According to r2SCAN+U shifted to the HSE06 gap, Cu3TiO4 (space group P2/m) has an index of refraction at 589 nm for light polarized 52° from the c-axis of 2.69, a refractive index at 589 nm in a direction 40° from the b axis of 3.07 and a real part of the refractive index at 589 nm with the electric field 50° off the a axis of 3.14.

According to r2SCAN shifted to the HSE06 gap, ThTiO4 (space group I4_1/amd) has a no(589 nm) of 1.97 and a nc(589 nm) of 2.13.

According to r2SCAN shifted to the HSE06 gap, BiRuSbO6 (space group P-31c) has a no(589 nm) of 2.34 and a nc(589 nm) of 2.56.

At the r2SCAN+rVV10 shifted to the HSE06 gap level, Sb4S5Cl2 (space group Pnma) shows a real part of the refractive index for E ∥ a at 589 nm of 2.83, a n (E ∥ b, λ = 589 nm) of 3.08 and a nc(589 nm) of 2.79.